Computed values

r2SCAN+rVV10 gives KLaSbH (P4/nmm) a total magnetic moment per atom of 0.0 μB/atom.
r2SCAN+rVV10 predicts that half-Heusler YPdSb has a total magnetic moment per atom of 0.0 μB/atom.
r2SCAN+U predicts that KMnO4 (Pnma) has a total magnetic moment per atom of 0.0 μB/atom.
r2SCAN meta-GGA gives CaMg2As2 (P-3m1) a total magnetic moment per atom of 0.0 μB/atom.
r2SCAN meta-GGA gives SrCuSb (P6_3/mmc) a total magnetic moment per atom of 0.0 μB/atom.
r2SCAN meta-GGA predicts that Pd6SiAs2 (P-62m) has a total magnetic moment per atom of 0.0 μB/atom.
r2SCAN+rVV10 predicts that ordered ZnTe0.5Se0.5 (R3m) has a total magnetic moment per atom of 0.0 μB/atom.
r2SCAN meta-GGA predicts that Y4Ni2ZnSn (I4/mcm) has a total magnetic moment per atom of 0.0 μB/atom.
r2SCAN meta-GGA gives Ni3OsP2 (P-4m2) a total magnetic moment per atom of 0.0 μB/atom.
r2SCAN meta-GGA predicts that ZnSnV2O8 (C2/m) has a total magnetic moment per atom of 0.0 μB/atom.
r2SCAN+rVV10 gives SrBiO2Cl (Cmcm) a total magnetic moment per atom of 0.0 μB/atom.
r2SCAN+rVV10 gives PbCu2SiS4 (Ama2) a total magnetic moment per atom of 0.0 μB/atom.